LuSi (space group Cmcm), 0.2 at.% excess Si
functional: PBEsol + transition-state theory with r2SCAN vibrations
remark: the same calculation in r2SCAN missed its lab check on diffusion in compounds; a lower path may exist
local Arrhenius slope −k_B ∂ln D/∂(1/T) at 300 °C for net-transport, non-tracer D of Si along c: 2.62 eV
base-10 logarithm of the net-transport diffusion coefficient of silicon along [001], as distinct from its tracer value, in cm²/s at 100 °C: -39.4
base-10 logarithm of the net-transport diffusion coefficient of silicon along [001], as distinct from its tracer value, in cm²/s at 300 °C: -27.7
base-10 logarithm of the net-transport diffusion coefficient of silicon along [001], as distinct from its tracer value, in cm²/s at 400 °C: -24.1

InGaZnO₄ in the amorphous state, O atom (neighbours Ga at 1.85 Å (which has 4 O), In at 2.19 Å (6 O), In at 2.23 Å (6 O), In at 2.63 Å (6 O); 3.93 Å from the defect) at an O vacancy (charge +2; the missing O was bonded to 2 Ga and 1 Zn; nearest metals Ga at 2.3 Å, Zn at 2.4 Å, Ga at 2.4 Å, Ga at 3.1 Å and In at 3.5 Å)
functional: DFT-r2SCAN
remark: such values missed their lab check; a learned potential made the glass
¹⁷O QCC (C_Q): 4.10 MHz
η (EFG): 0.07

amorphous TiO2 with 4.1 OH per nm², HfCl4 adsorbed on a full inhibitor layer of acetylacetone (enol) (bound by Hacac + OH* → C5H7O2* + H2O; 2.0 per nm²), less one molecule per cell,, 1.46 nm² cell
functional: transition-state theory on ωB97M-V//r2SCAN+rVV10
remark: not checked against measurements; a better pose may have been missed; one patch of a glass that a learned potential made; with estimated vibrations
Arrhenius activation energy E_a,des for desorption of the intact molecule, T = 250 °C: 1.90 eV
log10(k_des/s⁻¹) for molecular desorption at 150 °C: -4.6
log10(k_des/s⁻¹) for molecular desorption at 250 °C: -0.3
log10(k_des/s⁻¹) for molecular desorption at 350 °C: 2.7

tin-doped Si₃Ge (P-4m2) containing 7.5×10²⁰ cm⁻³ of substitutional Sn_Ge (6.25% of that sublattice), ordered alloy, periodic array of neutral dopants, at the undoped r2SCAN lattice, no spin-orbit coupling
functional: TASK on r2SCAN geometries
remark: not checked against measurements
E_V(doped) − E_V(undoped) with the host cores aligned: 0.027 eV
unfolded spectral weight of the valence band maximum: 99 %
VBM weight on Sn: 3.4 %
ΔE_C on doping (host-core aligned): -0.011 eV
unfolded spectral weight of the conduction band minimum: 99 %
fraction of the conduction band edge state on tin: 3.1 %